First-principles data

[r2SCAN+rVV10] monoclinic Al2Sn2Se5 (No. 12): ⟨V_Bader⟩(Al) = 6.8 Å3, ⟨V_Bader⟩(Sn) = 26.1 Å3, ⟨V_Bader⟩(Se) = 38.5 Å3
[r2SCAN+rVV10] orthorhombic Cu2ZnSI2 (No. 36): ⟨V_Bader⟩(Cu) = 15.7 Å3, ⟨V_Bader⟩(Zn) = 14.5 Å3, ⟨V_Bader⟩(S) = 25.2 Å3, ⟨V_Bader⟩(I) = 37.0 Å3
[r²SCAN] monoclinic Na4ReN3 (No. 9): ⟨V_Bader⟩(Na) = 9.6 Å3, ⟨V_Bader⟩(Re) = 25.3 Å3, ⟨V_Bader⟩(N) = 22.3 Å3
[r²SCAN] tetragonal LaPt2Ga2 (No. 139): ⟨V_Bader⟩(La) = 21.4 Å3, ⟨V_Bader⟩(Pt) = 24.8 Å3, ⟨V_Bader⟩(Ga) = 14.1 Å3
[r²SCAN] monoclinic Ca3Rh2Ge4 (No. 12): ⟨V_Bader⟩(Ca) = 14.0 Å3, ⟨V_Bader⟩(Rh) = 22.4 Å3, ⟨V_Bader⟩(Ge) = 24.7 Å3
[r²SCAN] tetragonal PbAu2S4 (No. 88): ⟨V_Bader⟩(Pb) = 23.3 Å3, ⟨V_Bader⟩(Au) = 20.4 Å3, ⟨V_Bader⟩(S) = 23.1 Å3
[r²SCAN] monoclinic Ba6(Te2O6)(TeO3)2Cl4 (No. 12): ⟨V_Bader⟩(Ba) = 24.9 Å3, ⟨V_Bader⟩(Te) = 20.9 Å3, ⟨V_Bader⟩(Cl) = 33.6 Å3, ⟨V_Bader⟩(O) = 16.0 Å3
[r²SCAN] monoclinic LiSrGaP2 (No. 12): ⟨V_Bader⟩(Li) = 3.3 Å3, ⟨V_Bader⟩(Sr) = 20.1 Å3, ⟨V_Bader⟩(Ga) = 15.5 Å3, ⟨V_Bader⟩(P) = 33.0 Å3
[r²SCAN] tetragonal PbLaPaO2 (No. 107): ⟨V_Bader⟩(Pb) = 39.9 Å3, ⟨V_Bader⟩(La) = 21.1 Å3, ⟨V_Bader⟩(Pa) = 20.6 Å3, ⟨V_Bader⟩(O) = 12.4 Å3
[r²SCAN] Rh4Zn2InGa (P4/mmm): ⟨V_Bader⟩(Rh) = 16.6 Å3, ⟨V_Bader⟩(Zn) = 10.7 Å3, ⟨V_Bader⟩(In) = 13.8 Å3, ⟨V_Bader⟩(Ga) = 11.1 Å3
[r²SCAN] orthorhombic Cr2RuIr5 (No. 38): ⟨V_Bader⟩(Cr) = 8.8 Å3, ⟨V_Bader⟩(Ru) = 13.5 Å3, ⟨V_Bader⟩(Ir) = 15.5 Å3
[r²SCAN] orthorhombic Ti12Al3Sb (No. 47): ⟨V_Bader⟩(Ti) = 14.9 Å3, ⟨V_Bader⟩(Al) = 23.4 Å3, ⟨V_Bader⟩(Sb) = 29.0 Å3
[r²SCAN] La3Pd7Sb4 (C2/m): ⟨V_Bader⟩(La) = 21.5 Å3, ⟨V_Bader⟩(Pd) = 20.0 Å3, ⟨V_Bader⟩(Sb) = 24.0 Å3
[r2SCAN+U] monoclinic Cd2Mn3O8 (No. 12): ⟨V_Bader⟩(Cd) = 14.9 Å3, ⟨V_Bader⟩(Mn) = 6.7 Å3, ⟨V_Bader⟩(O) = 12.1 Å3
[r²SCAN] hexagonal Sc2Ga (No. 194): ⟨V_Bader⟩(Sc) = 13.7 Å3, ⟨V_Bader⟩(Ga) = 33.6 Å3
[r²SCAN] trigonal LiBaHgF6 (No. 149): ⟨V_Bader⟩(Li) = 3.0 Å3, ⟨V_Bader⟩(Ba) = 26.4 Å3, ⟨V_Bader⟩(Hg) = 16.1 Å3, ⟨V_Bader⟩(F) = 16.6 Å3
[r²SCAN] triclinic Tl2Te3O7 (No. 2): ⟨V_Bader⟩(Tl) = 29.4 Å3, ⟨V_Bader⟩(Te) = 19.0 Å3, ⟨V_Bader⟩(O) = 15.1 Å3
[r²SCAN] BaSrZn2Si2 (P-3m1): ⟨V_Bader⟩(Ba) = 28.2 Å3, ⟨V_Bader⟩(Sr) = 19.9 Å3, ⟨V_Bader⟩(Zn) = 21.0 Å3, ⟨V_Bader⟩(Si) = 30.9 Å3
[r²SCAN] InN: ⟨V_Bader⟩(In) = 15.6 Å3, ⟨V_Bader⟩(N) = 15.6 Å3
[r²SCAN] rhombohedral Ta2Cr3Ga (No. 166): ⟨V_Bader⟩(Ta) = 15.8 Å3, ⟨V_Bader⟩(Cr) = 12.5 Å3, ⟨V_Bader⟩(Ga) = 14.3 Å3
[r2SCAN+U] monoclinic Bi2InCrO6 (No. 14): ⟨V_Bader⟩(Bi) = 16.9 Å3, ⟨V_Bader⟩(In) = 11.2 Å3, ⟨V_Bader⟩(Cr) = 7.8 Å3, ⟨V_Bader⟩(O) = 12.4 Å3
[r²SCAN] orthorhombic BaGeN2 (No. 64): ⟨V_Bader⟩(Ba) = 24.3 Å3, ⟨V_Bader⟩(Ge) = 9.4 Å3, ⟨V_Bader⟩(N) = 16.3 Å3
[r²SCAN] cubic NaSrB12 (No. 225): ⟨V_Bader⟩(Na) = 9.0 Å3, ⟨V_Bader⟩(Sr) = 16.6 Å3, ⟨V_Bader⟩(B) = 9.9 Å3
[r²SCAN] Ca2MgPt3 (R-3m): ⟨V_Bader⟩(Ca) = 13.3 Å3, ⟨V_Bader⟩(Mg) = 5.8 Å3, ⟨V_Bader⟩(Pt) = 27.4 Å3